Within rev-vdW-DF2, the band of the bend of SiH bonded to three Si (the higher in wavenumber of 2 such; one mode per cell) at the reacting site after the step Si2H5* → SiH* + SiH4(g) (at two bonded surface atoms (Si-Si2H5 and Si-H)) on Si(110) slab with H atoms on the remaining surface sites (lateral cell size 1.3 nm²) (remark: not checked against measurements; the product may have lower forms) is found to have an infrared intensity (per cell, field normal to the surface) of 0.1 km/mol.
The band of the antisymmetric Si-O stretch of OH bonded to Si (mixed with the bend of OH bonded to Si; motion of the slab's own bonds; one mode per cell) at the reacting site before the step O-H* + SiMe3Cl → O-SiMe3* + HCl on amorphous SiO2 with 4.1 OH per nm² (1.5 nm² cell) was studied in rev-vdW-DF2 (remark: not checked against measurements; one small patch, and a learned potential made the glass), where its infrared intensity (per cell, field normal to the surface) equals 29 km/mol.